Rb₃Nd₂SmO₆ (space group C2/m, #12) | r2SCAN | volume per atom: 18.6 Å³ per atom